Task: estimate the r²SCAN result for tetragonal Zr3SiO8 [I-42m, tetragonal].
Answer: energy separation between the two highest valence bands 0.00 eV

Task: estimate the r2SCAN+rVV10 result for trigonal CsAgB2Br8 [P-3, trigonal].
Answer: calculated band gap Eg 3.8 eV

Q: What does r²SCAN give for VCuGaAl [Pmmm]?
A: The G-modulus is 90.9 GPa, the tensile modulus is 227 GPa, the Poisson's ratio is 0.25, the mass density is 6.57 g/cm^3, the modulus of hydrostatic compression is 149 GPa and the Ranganathan–Ostoja-Starzewski anisotropy index is 0.12.

Task: estimate the r²SCAN result for Cs8Ta6O19 [I4/m].
Answer: formation energy relative to the convex hull 0.0 meV/atom, atomisation energy per atom 6.02 eV per atom, mass density 5.87 g/cm^3 and formation enthalpy with spin-orbit coupling -2.768 eV per atom